Crystal, Case, Functional, Remark, Result
amorphous indium gallium zinc oxide with an atomic ratio of In:Ga:Zn = 3:1:1, "O atom (bonded to 2 In and 1 Ga; 2.80 Å from the defect) at an O vacancy holding one H (charge +1; as H on metal; the missing O was bonded to 3 In and 1 Zn; nearest metals In at 2.1 Å, In at 2.2 Å, Zn at 2.2 Å, In at 2.4 Å and Ga at 2.9 Å)", r2SCAN, such values missed their lab check; a learned potential made the glass, ¹⁷O quadrupole coupling constant (C_Q) 5.90 MHz; quadrupole asymmetry parameter η 0.33
In-Zn-O in the amorphous phase (In:Zn at. ratio 1:3), "O atom (bonded to 2 In and 2 Zn at 2.04 to 2.17 Å), undefected host, quenched structure no. 5", r²SCAN with semicore states, "such values missed their lab check; a learned potential made the glass; the sign means little, as η is near 1", ¹⁷O quadrupole coupling constant (C_Q) 2.48 MHz
In-Ga-O in the amorphous phase (In:Ga at. ratio 1:5), "O atom (bonded to 1 In and 2 Ga at 1.85 to 2.17 Å), undefected host, quenched structure no. 5", LAK on r²SCAN geometries, such values missed their lab check; a learned potential made the glass, ¹⁷O quadrupole coupling constant (C_Q) 5.81 MHz
Ga-Zn-O in the amorphous phase (Ga:Zn at. ratio 2:1), "O atom (bonded to 3 Ga at 1.84 to 1.97 Å), undefected host, quenched structure no. 4", LAK on r²SCAN geometries, such values missed their lab check; a learned potential made the glass, ¹⁷O quadrupole coupling constant (C_Q) 4.34 MHz
Ga-Zn-O in the amorphous phase (Ga:Zn at. ratio 1:1), "O atom (bonded to 2 Ga and 1 Zn; 3.06 Å from the defect) at an O vacancy (charge 0; the missing O was bonded to 2 Ga and 1 Zn; nearest metals Ga at 1.5 Å, Ga at 1.6 Å, Zn at 2.3 Å, Zn at 3.3 Å and Ga at 3.6 Å)", LAK on r²SCAN geometries, such values missed their lab check; a learned potential made the glass, ¹⁷O quadrupole coupling constant (C_Q) 3.99 MHz
amorphous indium gallium zinc oxide with an atomic ratio of In:Ga:Zn = 3:2:1, "O atom (bonded to 2 In and 1 Ga; to 3 In and 1 Ga without the defect; 3.27 Å from the defect) at an O vacancy (charge 0; the missing O was bonded to 4 In; nearest metals In at 1.7 Å, In at 2.1 Å, In at 2.1 Å, In at 2.3 Å and Ga at 3.3 Å)", r2SCAN, "such values missed their lab check; a learned potential made the glass; the sign means little, as η is near 1", ¹⁷O quadrupole coupling constant (C_Q) -2.21 MHz; quadrupole asymmetry parameter η 0.95
Ga-Zn-O in the amorphous phase (Ga:Zn at. ratio 1:5), "O atom (bonded to 3 Ga; 3.87 Å from the defect) at interstitial H (charge +1; as a hydroxyl; nearest metals Ga at 2.5 Å, Zn at 2.6 Å, Zn at 2.9 Å, Zn at 2.9 Å and Zn at 3.0 Å)", HSE06 on r²SCAN geometries, such values missed their lab check; a learned potential made the glass, ¹⁷O quadrupole coupling constant (C_Q) 6.25 MHz
In-Ga-O in the amorphous phase (In:Ga at. ratio 1:1), "O atom (bonded to 1 In and 2 Ga; 3.71 Å from the defect) at interstitial H (charge +1; as a hydroxyl; nearest metals Ga at 2.3 Å, Ga at 2.4 Å, Ga at 2.7 Å, Ga at 2.8 Å and In at 2.9 Å)", r2SCAN, such values missed their lab check; a learned potential made the glass, ¹⁷O quadrupole coupling constant (C_Q) 5.91 MHz; quadrupole asymmetry parameter η 0.07
amorphous Ga-Zn oxide (Ga:Zn = 5:1), "O atom (bonded to 3 Ga; 2.91 Å from the defect) at interstitial H (charge -1; as a hydroxyl; nearest metals Ga at 2.4 Å, Ga at 2.5 Å, Ga at 2.8 Å, Ga at 3.0 Å and Ga at 3.2 Å)", HSE06 on r²SCAN geometries, such values missed their lab check; a learned potential made the glass; metals trap two of the electrons; includes a lasting rearrangement of the glass, ¹⁷O quadrupole coupling constant (C_Q) 5.56 MHz
In-Zn-O in the amorphous phase (In:Zn at. ratio 5:1), "O atom (bonded to 4 In at 2.15 to 2.25 Å), undefected host, quenched structure no. 6", r²SCAN with semicore states, such values missed their lab check; a learned potential made the glass, ¹⁷O quadrupole coupling constant (C_Q) -1.66 MHz
non-crystalline Ga2O3, "O atom (bonded to 3 Ga; 3.28 Å from the defect) at an O vacancy (charge +2; the missing O was bonded to 4 Ga; nearest metals Ga at 2.1 Å, Ga at 2.2 Å, Ga at 2.3 Å, Ga at 2.5 Å and Ga at 3.4 Å)", HSE06 on r²SCAN geometries, "such values missed their lab check; a learned potential made the glass; the sign means little, as η is near 1", ¹⁷O quadrupole coupling constant (C_Q) 5.52 MHz
In-Ga-O in the amorphous phase (In:Ga at. ratio 1:2), "O atom (bonded to 2 In and 1 Ga at 1.82 to 2.20 Å), undefected host, quenched structure no. 7", r²SCAN with semicore states, such values missed their lab check; a learned potential made the glass, ¹⁷O quadrupole coupling constant (C_Q) 5.60 MHz
amorphous indium gallium zinc oxide with an atomic ratio of In:Ga:Zn = 1:2:1, "O atom (bonded to 3 Ga at 1.84 to 1.90 Å), undefected host, quenched structure no. 7", LAK on r²SCAN geometries, such values missed their lab check; a learned potential made the glass, ¹⁷O quadrupole coupling constant (C_Q) 4.93 MHz
amorphous In-Ga-Zn oxide (In:Ga:Zn = 2:1:3), "O atom (bonded to 3 In and 1 Ga at 1.94 to 2.52 Å), defect-free, quenched sample 5", LAK on r²SCAN geometries, such values missed their lab check; a learned potential made the glass, ¹⁷O quadrupole coupling constant (C_Q) 2.96 MHz
In-Ga-O in the amorphous phase (In:Ga at. ratio 2:1), "O atom (bonded to 3 In at 2.11 to 2.18 Å), undefected host, quenched structure no. 7", LAK on r²SCAN geometries, such values missed their lab check; a learned potential made the glass, ¹⁷O quadrupole coupling constant (C_Q) 5.53 MHz
amorphous indium gallium zinc oxide with an atomic ratio of In:Ga:Zn = 1:4:1, "O atom (bonded to 3 Ga; 1.70 Å from the defect) at an O vacancy holding two H (charge +2; as one H on metal and a hydroxyl; the missing O was bonded to 3 Ga; nearest metals Ga at 1.5 Å, Zn at 2.9 Å, Ga at 3.0 Å, Ga at 3.0 Å and Ga at 3.0 Å)", HSE06 on r²SCAN geometries, "such values missed their lab check; a learned potential made the glass; includes a lasting rearrangement of the glass; the sign means little, as η is near 1", ¹⁷O quadrupole coupling constant (C_Q) -4.30 MHz